Calculated properties

Formula  Case  Method  Remark  Dissociation energy at 0 K [eV]
the gas-phase dissociation Ti(CH2tBu)Cl3⁺ → Ti(CH2tBu)Cl2⁺ (rearranged) + Cl  -  ωB97M-V//ωB97X-D3(BJ)  not checked against measurements; the ion is at best metastable  2.09
the gas-phase dissociation InCl2(iPr-amd)⁻ → InCl2⁻ + iPr-amd  iPr-amd: N,N'-diisopropylacetamidinato  ωB97M-V//ωB97X-D3(BJ)  not checked against measurements  1.44
gas-phase fragmentation of the rearranged MoCl₅(NiPr₂)⁺ cation to Cl⁺ and neutral MoCl₄(NiPr₂)  -  ωB97M-V//ωB97X-D3(BJ)  not checked against measurements; the ion is at best metastable  5.58
the gas-phase dissociation MnEt(CO)5⁻ → Mn(CO)5⁻ + C2H5  -  ωB97M-V//ωB97X-D3(BJ)  not checked against measurements; far from the other functionals; the double hybrid and the other functionals disagree  -0.03
gas-phase dissociation Cu(acac)(PMe3)⁺ → Cu(acac) + PMe3⁺  acac: acetylacetonato  ωB97M-V//ωB97X-D3(BJ)  not checked against measurements; the double hybrid and the other functionals disagree  2.90
the gas-phase dissociation LaCp2(SiH3)⁺ (rearranged) → LaCp2⁺ + SiH3  -  ωB97M-V//ωB97X-D3(BJ)  not checked against measurements  0.45
gas-phase dissociation Sc(NH2)(OEt)2⁺ → Sc(NH2)(OEt) + OEt⁺ (rearranged)  -  ωB97M-V//ωB97X-D3(BJ)  not checked against measurements  3.03
gas-phase dissociation TiCl4(py)⁺ → TiCl4⁺ + pyridine  py: pyridine  ωB97M-V//ωB97X-D3(BJ)  not checked against measurements  2.59